Calculated properties

| Formula | Case | Theory | Remark | Result |
|---|---|---|---|---|
| As in place of Si at the interface of HfSi2(010) on Si(001) | 1.69×10¹⁴ per cm² | HSE06 hybrid DFT | the contact is strongly strained; an idealized interface; the same calculation in r2SCAN failed its lab check | energy relative to the main interface site (in place of Si, in the interior of Si) 0.80 eV; energy relative to the main interface site (in place of Si, in the third atomic layer of Si) 0.53 eV; energy relative to the main interface site (in place of Si, in the second atomic layer of HfSi2) 0.00 eV; energy relative to the main interface site (in place of Si, in the third atomic layer of HfSi2) -0.04 eV; energy relative to the main interface site (in place of Si, in the interior of HfSi2) 0.00 eV |
| MgCN2(01-12) [R-3m]/BiVO4(110) [C2/c] heterojunction | - | r²SCAN+rVV10 with HSE06 band edges | - | valence offset (film less substrate) 0.86 eV; conduction offset (film less substrate) 2.74 eV |
| Au3Ca deposited on a-Al2O3 | - | r2SCAN meta-GGA | a learned potential made the glass | work function of the parted electrode 2.780 eV; unrelaxed work of separation 1.638 J/m² |
| film of a-In0.6Ga0.4O1.5 on GaN | - | r²SCAN with hybrid band edges | a learned potential made the glass | hole barrier 1.158 eV |
| Fm-3m PaN(111) on Fm-3m MgO(100) | - | r²SCAN+rVV10 | this method failed a lab check: work of separation | work of separation 1.15 J/m² |
| SiGe(001)/Pb interface | - | r2SCAN meta-GGA | - | interface energy 0.69 J/m² |
| GaAs0.8125P0.1875/GaAs on GaAs(001) | - | HSE06 with spin–orbit coupling | - | electron barrier from the first layer into the second -0.099 eV; hole barrier from the first layer into the second -0.056 eV; theoretical first layer's gap 1.459 eV; theoretical second layer's gap 1.304 eV |
| NiSi on Ge(110) | - | r²SCAN with HSE06 band edges | - | electron barrier 0.58 eV; hole barrier 0.07 eV |